DFT results

Compound	System	Method	Remark	Result
bare Ni(111)	ordered monolayer of the carboxylic acid C3H6O2 (R-COOH → RCOO* + ½ H2, R = ethyl)	rev-vdW-DF2	not checked against measurements; a small difference, which magnifies errors	incremental reaction energy per added molecule (3.85 → 4.81 nm⁻², negative if exothermic) -1.1 eV; incremental reaction energy per added molecule (4.81 → 5.50 nm⁻², negative if exothermic) -0.3 eV
adsorbate-free rutile-type SnO2(110)	ordered monolayer of the phosphonic acid C4H11O3P (R-PO(OH)2 → RPO3H* + H*, R = butyl, H* on a surface anion)	optB88-vdW on rev-vdW-DF2 geometries	not checked against measurements; sensitive to the slab's thickness; a small difference, which magnifies errors; at one density or more, not every molecule is bonded to the surface; at one density or more, protons moved, so the layer isn't quite the equation's product; at one density or more, a proton has passed between the heads, so the equation gives their average form	incremental reaction energy per added molecule (3.11 → 4.66 nm⁻², negative if exothermic) -1.7 eV
bare TiN(100)	ordered monolayer of the alcohol C4H10O (R-OH → RO* + ½ H2, R = butyl)	BEEF-vdW on rev-vdW-DF2 geometries	not checked against measurements; a small difference, which magnifies errors	incremental reaction energy per added molecule (3.20 → 3.74 nm⁻², negative if exothermic) -1.2 eV; incremental reaction energy per added molecule (3.74 → 4.48 nm⁻², negative if exothermic) -1.4 eV
bare tetragonal W2N(001), of the β-Mo2N type	ordered monolayer of the thiol C12H26S (R-SH → RS* + ½ H2, R = dodecyl)	BEEF-vdW on rev-vdW-DF2 geometries	not checked against measurements; the uncoated surface has a lower, rebuilt form; a small difference, which magnifies errors	incremental reaction energy per added molecule (3.64 → 5.46 nm⁻², negative if exothermic) -2.3 eV
clean RuO2(110) surface	ordered monolayer of the sulfonic acid C6H6O3S (R-SO3H → RSO3* + H*, R = phenyl, H* on a surface anion)	rev-vdW-DF2	not checked against measurements; r2SCAN+rVV10's magnetism here may be an artefact; a small difference, which magnifies errors; at one density or more, without spin, though the layer may be magnetic	incremental reaction energy per added molecule (2.55 → 3.40 nm⁻², negative if exothermic) -1.3 eV
pristine Ru(0001)	ordered monolayer of the phosphonic acid C10H6F17O3P (R-PO(OH)2 → RPO3H* + ½ H2, R = 1H,1H,2H,2H-perfluorodecyl)	rev-vdW-DF2	not checked against measurements; a small difference, which magnifies errors	incremental reaction energy per added molecule (2.27 → 2.65 nm⁻², negative if exothermic) -3.8 eV; incremental reaction energy per added molecule (2.65 → 3.17 nm⁻², negative if exothermic) -3.6 eV
HfO2(001) (monoclinic, clean surface)	ordered monolayer of the phosphonic acid C6H2F5O3P (R-PO(OH)2 → RPO3H* + H*, R = pentafluorophenyl, H* on a surface anion)	rev-vdW-DF2	not checked against measurements; the surface may rebuild to a lower form; a small difference, which magnifies errors; at one density or more, protons moved, so the layer isn't quite the equation's product; at one density or more, includes a rearrangement of the surface	incremental reaction energy per added molecule (2.53 → 3.79 nm⁻², negative if exothermic) -2.5 eV
unpassivated (010) face of β-Ga2O3	ordered monolayer of the amine C10H6F17N (R-NH2 → RNH2*, R = 1H,1H,2H,2H-perfluorodecyl)	BEEF-vdW on rev-vdW-DF2 geometries	not checked against measurements; the uncoated surface has a lower, rebuilt form; a small difference, which magnifies errors	incremental reaction energy per added molecule (1.46 → 2.91 nm⁻², negative if exothermic) -1.9 eV
pristine Co(0001)	ordered monolayer of the carboxylic acid C12H25NO2 (R-COOH → RCOO* + ½ H2, R = 11-aminoundecyl)	r²SCAN+rVV10 on rev-vdW-DF2 geometries	not checked against measurements; a small difference, which magnifies errors	incremental reaction energy per added molecule (3.81 → 4.76 nm⁻², negative if exothermic) -2.3 eV; incremental reaction energy per added molecule (4.76 → 5.44 nm⁻², negative if exothermic) -2.0 eV
clean NiAl(110) surface	ordered monolayer of the phosphonic acid C4H11O3P (R-PO(OH)2 → RPO3* + H2, R = butyl)	rev-vdW-DF2	not checked against measurements; a small difference, which magnifies errors; at one density or more, the molecules pull a cation off the surface, and may etch it	incremental reaction energy per added molecule (3.46 → 4.33 nm⁻², negative if exothermic) 0.5 eV
bare Al(111)	ordered monolayer of the alkyne C10H18 (R-C≡CH → RCC* + ½ H2, R = octyl)	r²SCAN+rVV10 on rev-vdW-DF2 geometries	not checked against measurements; a thicker slab binds a little more weakly; a small difference, which magnifies errors	incremental reaction energy per added molecule (3.63 → 4.15 nm⁻², negative if exothermic) -1.1 eV; incremental reaction energy per added molecule (4.15 → 4.84 nm⁻², negative if exothermic) -0.8 eV
clean GaN(10-10) surface	ordered monolayer of the carboxylic acid C5H10O2 (R-COOH → RCOO* + H*, R = butyl, H* on a surface anion)	BEEF-vdW on rev-vdW-DF2 geometries	not checked against measurements; a small difference, which magnifies errors	incremental reaction energy per added molecule (2.43 → 3.04 nm⁻², negative if exothermic) -3.3 eV; incremental reaction energy per added molecule (3.04 → 4.06 nm⁻², negative if exothermic) -2.3 eV